Simulation summary

* Tl3Al5As8 (P-4, No. 81): hybrid DFT (HSE06) calculated minimum direct band gap 1.20 eV